Q: What does LAK on r2SCAN geometries give for an O atom (bonded to 2 In and 1 Ga; 2.39 Å from the defect) at an O vacancy (charge 0; the missing O was bonded to 3 In and 1 Ga; nearest metals In at 1.5 Å, In at 2.1 Å, In at 2.4 Å, Ga at 2.8 Å and In at 3.7 Å) in amorphous InGaZnO4 (cooled at 270 K/ps) (remark: such values missed their lab check; a learned potential made the glass)?
A: The ¹⁷O quadrupolar coupling constant C_Q is 3.64 MHz.

Q: What does HISS give for an O dangling bond (backed by one Si) near the interface of SiO2 on Si(001) under 1.5% biaxial compression (a-SiO2 side of interface 1, d = 5.4 Å) (remark: one site in one model; a nearby site is lower; a lower state of another sort isn't counted; the same calculation in HSE06 missed its lab check)?
A: The thermodynamic charge-state transition energy (0/-1) from the top of the silicon valence band is 0.06 eV.